With r2SCAN+rVV10, we obtain for orthorhombic CaB2O4 [Cccm, orthorhombic] a formation energy of -2.87 eV/atom. In experiments on CaB2O4 (orthorhombic), the formation enthalpy is -2077 kJ/mol, or -3.075 eV/atom (298 K).
With PBEsol+SOC, we obtain for hexagonal RhSrSb [P6_3/mmc, hexagonal] (remark: doubtful: it includes the strain energy of another functional's geometry) a formation energy of -0.65 eV/atom.
Calculations on triclinic AuIn2ScO6 [P-1, triclinic] with DFT-LDA (remark: doubtful: it includes the strain energy of another functional's geometry) yield a formation energy of -1.99 eV/atom.
Calculations on rhombohedral Al3CuCa2 [R-3m, rhombohedral] with hybrid DFT (HSE06) (remark: doubtful: it includes the strain energy of another functional's geometry) yield a formation energy of -0.28 eV/atom.